Computed values

Compound & Symmetry & Case & Theory & Mean electron mass [electron masses] \\
\hline
AgLiTa2O6 & Cmmm & P = 2 GPa & PBE & 0.42 \\